Computed values

We ran PBEsol on GaIn$_2$BN$_4$ in P3m1 and found that its directionally averaged hole effective mass (harmonic mean) is 0.258 m0.
When In$_4$BP$_5$ in Cm (+2% biaxial strain parallel to (001)) is calculated with PBE (remark: doubtful: the gap is so narrow that the bands may be inverted), the directionally averaged hole effective mass (harmonic mean) is 0.115 m0.